Calculated properties

compound & system & functional & remark & result \\
\hline
non-crystalline SiO$_{2}$ with 4.1 surface OH groups per square nanometer & reaction [C4H10O3P]* + Ru(dmbd)(CO)3 → [C4H10O3P]Ru(dmbd)(CO)2* + CO (Ru(dmbd)(CO)3 = tricarbonyl(2,3-dimethylbutadiene)ruthenium) at a full inhibitor layer of butylphosphonic acid (bound by BuPO3H2 + OH* → PC4H10O3* + H2O; 3.4 per nm²), less one molecule per cell,, in-plane cell area 1.45 nm², pressure of the gas 10 Pa & transition-state theory on HSE06-D3(BJ)//r2SCAN+rVV10 & not checked against measurements; a higher saddle may lie on the way; an unconfirmed saddle; one patch of a glass that a learned potential made; the reference layer relaxed to a lower form; the slab has a lower form; with estimated vibrations & Arrhenius parameter E$_{a}$ for the rate constant from the adsorbed state at 250 °C 1.79 eV; log10 of the first-order rate constant for reaction of the adsorbed species, in s⁻¹, at 250 °C -3.5; decadic logarithm of the reverse reaction rate constant, k in s⁻¹, at 250 °C 9.6; log10 γ (γ = reaction probability per collision) at 250 °C -14.9 \\
amorphous HfO2 with 6.7 OH per nm² & reaction [C3H7O]* + HfCp(NMe2)3 → NMe2* + [C3H7O]Hf(C5H5)(NMe2)2 (HfCp(NMe2)3 = (cyclopentadienyl)tris(dimethylamido)hafnium) at a full inhibitor layer of isopropanol (bound by iPrOH + OH* → C3H7O* + H2O; 5.0 per nm²), 1.19 nm² cell, gas at 10 Pa & transition-state theory on ωB97M-V//r2SCAN+rVV10 & not checked against measurements; from a constrained structure, not a true saddle; one patch of a glass that a learned potential made; with estimated vibrations & Arrhenius parameter E$_{a}$ for the rate constant from the adsorbed state at 250 °C 4.72 eV; log10 of the first-order rate constant for reaction of the adsorbed species, in s⁻¹, at 250 °C -37.3; log10 γ (γ = reaction probability per collision) at 250 °C -48.9 \\
clean ruthenium (0001) surface & reaction C6H9* + H2O → hexyne + OH* at a full inhibitor layer of 3-hexyne (bound by hexyne → C6H9* + ½ H2; 3.2 per nm²), in-plane cell area 1.57 nm², pressure of the gas 10 Pa & transition-state theory on optB88-vdW//r2SCAN+rVV10 & r2SCAN+rVV10 missed its lab check on layers' densities and losses; a higher saddle may lie on the way & Arrhenius parameter E$_{a}$ for the rate constant from the adsorbed state at 250 °C 0.73 eV; log10 of the first-order rate constant for reaction of the adsorbed species, in s⁻¹, at 250 °C 5.7; decadic logarithm of the reverse reaction rate constant, k in s⁻¹, at 250 °C 3.1; log10 γ (γ = reaction probability per collision) at 250 °C -15.0 \\
bare TiN(100) & reaction [C4H9O3P]H* + HfCl4 → [C4H9O3P]HfCl3* + HCl at a full inhibitor layer of butylphosphonic acid (bound by BuPO3H2 → PC4H10O3* + ½ H2; 5.6 per nm²), less one molecule per cell,, 1.78 nm² cell, gas at 10 Pa & transition-state theory on optB88-vdW//r2SCAN+rVV10 & not checked against measurements; an unconfirmed saddle; with estimated vibrations & Arrhenius parameter E$_{a}$ for the rate constant from the adsorbed state at 250 °C 1.74 eV; log10 of the first-order rate constant for reaction of the adsorbed species, in s⁻¹, at 250 °C -5.2; decadic logarithm of the reverse reaction rate constant, k in s⁻¹, at 250 °C 7.3; log10 γ (γ = reaction probability per collision) at 250 °C -16.8 \\
amorphous Si$_{3}$N$_{4}$ with 4.3 NH$_{2}$ and 4.3 NH per 100 Å² of surface & reaction N-H* + Hf(NMe2)4 → N-Hf(NMe2)3* + HNMe2 (Hf(NMe2)4 = tetrakis(dimethylamido)hafnium) at a full inhibitor layer of dichlorodimethylsilane (bound by SiMe2Cl2 + H* → SiC2H6Cl* + HCl; 2.6 per nm²), less one molecule per cell,, in-plane cell area 1.16 nm², pressure of the gas 10 Pa & transition-state theory on HSE06-D3(BJ)//r2SCAN+rVV10 & not checked against measurements; its edge-sharing tetrahedra may be unusually reactive; one patch of a glass that a learned potential made; the slab has a lower form; with estimated vibrations & Arrhenius parameter E$_{a}$ for the rate constant from the adsorbed state at 250 °C 0.99 eV; log10 of the first-order rate constant for reaction of the adsorbed species, in s⁻¹, at 250 °C -0.5; decadic logarithm of the reverse reaction rate constant, k in s⁻¹, at 250 °C 3.1; log10 γ (γ = reaction probability per collision) at 250 °C -11.3 \\
non-crystalline Al$_{2}$O$_{3}$ with 7.2 surface OH groups per square nanometer & reaction O-H* + MoCl5 → O-MoCl4* + HCl at a full inhibitor layer of ethanethiol (bound by EtSH + OH* → C2H5S* + H2O; 4.5 per nm²), less one molecule per cell,, in-plane cell area 1.11 nm², pressure of the gas 10 Pa & transition-state theory on rev-vdW-DF2//r2SCAN+rVV10 & not checked against measurements; one patch of a glass that a learned potential made; the slab has a lower form; with estimated vibrations & Arrhenius parameter E$_{a}$ for the rate constant from the adsorbed state at 400 °C 0.76 eV; log10 of the first-order rate constant for reaction of the adsorbed species, in s⁻¹, at 400 °C 7.5; decadic logarithm of the reverse reaction rate constant, k in s⁻¹, at 400 °C 9.1; log10 γ (γ = reaction probability per collision) at 400 °C -1.6 \\
clean copper (111) surface & reaction RuO4 → RuO3* + O* at a full inhibitor layer of hexafluoroacetylacetone (enol) (bound by Hhfac → C5HO2F6* + ½ H2; 2.7 per nm²), in-plane cell area 1.48 nm², pressure of the gas 10 Pa & transition-state theory on r2SCAN+rVV10 & not checked against measurements; an unconfirmed saddle; the inhibitors move aside, over an unknown barrier; with estimated vibrations & Arrhenius parameter E$_{a}$ for the rate constant from the adsorbed state at 250 °C 0.99 eV; lg(A/s⁻¹) for the forward reaction of the adsorbed reactant, T = 250 °C 13.2; log10 of the first-order rate constant for reaction of the adsorbed species, in s⁻¹, at 250 °C 3.6; decadic logarithm of the reverse reaction rate constant, k in s⁻¹, at 250 °C 10.7; log10 of the one-way (forward) rate per site in s⁻¹ at 250 °C, with no reverse reaction 3.5 \\
clean tungsten (110) surface & reaction [C4H10O3P]* + MoCl5 → Cl* + [C4H10O3P]MoCl4* at a full inhibitor layer of butylphosphonic acid (bound by BuPO3H2 → PC4H10O3* + ½ H2; 5.4 per nm²), less one molecule per cell,, in-plane cell area 1.48 nm², pressure of the gas 10 Pa & transition-state theory on rev-vdW-DF2//r2SCAN+rVV10 & not checked against measurements; from a constrained structure, not a true saddle; the adsorbed precursor is ionized, so this holds only at about one per cell; the reference layer relaxed to a lower form; the top may be a constrained point on the way into the layer; with estimated vibrations & Arrhenius parameter E$_{a}$ for the rate constant from the adsorbed state at 400 °C 0.54 eV; log10 of the first-order rate constant for reaction of the adsorbed species, in s⁻¹, at 400 °C 7.3; log10 of the one-way (forward) rate per site in s⁻¹ at 400 °C, with no reverse reaction 4.1 \\